P63mc AlN(10-10) on I41/a HfGeO4(001) was studied in r2SCAN+rVV10, where its W_sep equals 1.47 J/m^2, its shortest interatomic distance across the interface equals 1.81 Å and its interface dipole Δ equals 0.00934 eV. InP (110) (F-43m)/Ba2MgWO6 (100) (Fm-3m), fit 3 was studied in r2SCAN+rVV10, where its W_sep equals 0.693 J/m^2, its shortest interatomic distance across the interface equals 2.24 Å and its interface dipole Δ equals 0.364 eV.